At the HSE06 hybrid DFT level, La3LuO6 (P3m1, #156) (at 10 GPa) shows a lattice parameter a of 3.794 Å, a lattice parameter c of 11.56 Å, a mass density of 7.926 g/cm3, a mean NN distance of 2.312 Å, a shortest Lu nearest-neighbour distance of 2.129 Å and a longest Lu–X distance (X = first-shell neighbor) of 2.231 Å.
According to HSE06+D3, SiHF3 (Cmc21, #36) has a lattice parameter a of 5.871 Å, a b of 6.269 Å, a lattice parameter c of 8.516 Å, a mass density of 1.824 g/cm3, a mean NN distance of 1.528 Å and a shortest H nearest-neighbour distance of 1.451 Å.
According to r2SCAN meta-GGA, Ti2WAl (P4/mmm, #123) has a lattice parameter a of 3.249 Å, a lattice parameter c of 6.101 Å, a mass density of 7.904 g/cm3, a mean NN distance of 2.737 Å and a mean interatomic distance between titanium and its 14 nearest neighbouring atoms of 2.940 Å.
According to r2SCAN meta-GGA, ScTi3 (P63/mmc, #194) has a lattice parameter a of 6.079 Å, a lattice parameter c of 4.708 Å, a mass density of 4.156 g/cm3 and a mean NN distance of 2.919 Å.